{"formula": "LiK2SbS4", "sg": "I-42m", "xc": "r²SCAN+rVV10 shifted to the HSE06 gap", "n_⊥c (λ = 589 nm)": 2.16, "refractive index n in the crystallographic c direction at λ = 589 nm": 2.31}
{"formula": "Mn12O7F17", "sg": "P1", "xc": "r²SCAN+U shifted to the HSE06 gap", "refractive index at 589 nm in a direction 41° from the b axis": 1.86, "refractive index for 589 nm light polarised at an angle of 22° to the a-axis": 1.89, "refractive index at 48° from [001] at a wavelength of 589 nm": 2.50}